Computed values

Crystal, Symmetry, Case, Method, Remark, Formation energy [eV/atom]
In3GaAl4SbAs7, Pm, -, vdW-DF2, -, -0.38
TaSn2S4Se2, C2/m, "2D sheet, 1 layer", r2SCAN+D3(BJ), -, -0.62
Ti2NbAl3, Cmmm, -, hybrid DFT (HSE06), doubtful: it includes the strain energy of another functional's geometry, -0.45
AsSeCl, P21/m, "2D sheet, 1 layer", r2SCAN+D3(BJ), -, -0.36
Ti2CoCu3Al2, Pm, -, optB88-vdW, doubtful: it includes the strain energy of another functional's geometry, -0.20
TaRh, Pmma, -, DFT-PBEsol, -, -0.47
Nb3Mo3AgAl, R3, -, PET-MAD-S 1.6 (machine-learned potential), -, 0.01
zinc tantalate (ZnTa2O6), P42/mnm, -, DFT (r2SCAN), -, -2.81
Ni3AlAg2Cu9, Cm, -, DFT (LDA), doubtful: it includes the strain energy of another functional's geometry, 0.05
Sc2ZnAl2, P4/mbm, -, DFT-PBEsol, -, -0.40
Sc3Ru2Ir, P-3m1, -, PET-OMat-S (machine-learned potential), -, -0.71
Cs3RbMg4P4, I4mm, -, DFT-PBEsol, -, -0.65